Calculated properties

Crystal, Space group, Theory, Mean electron mass [m_e]
monoclinic GeO8Si2Sn, C2/m, GGA-PBEsol, 0.30